Computed values

the reaction RuO4* → RuO3* + O* on Ru(0001) precovered with 11.8 Si per nm², 1.02 nm² cell by optB88-vdW//rev-vdW-DF2 (remark: the same calculation in rev-vdW-DF2 missed its lab check on clean surfaces' barriers; the layer has a lower arrangement that the search missed; the barrier may be too high, as the path starts above the reactants' lowest state; the saddle has no imaginary mode on a rigid slab; the surface itself rearranges; the layer rearranges into a lower form than its reference) → TS energy vs. gas-phase reactant -8.31 eV
reaction Mo(C6H6)2* → Mo(cyclo[CCHCHCHCHCH])(C6H6)* + H* on Mo(110) precovered with 4.6 O per nm², 1.75 nm² cell by optB88-vdW//rev-vdW-DF2 (remark: the same calculation in rev-vdW-DF2 missed its lab check on clean surfaces' barriers; any barrier to entering the layer is left out) → TS energy vs. gas-phase reactant -0.99 eV